Calculated properties

CuCaO₂ (P2₁/c) / r²SCAN / CBM effective mass: 3.10 mₑ
Sb2Se3 (C2/m) / r²SCAN+rVV10 / CBM effective mass: 0.20 mₑ; vs experiment: Sb2Se3 (Pnma): electron mass = 2.2 m_e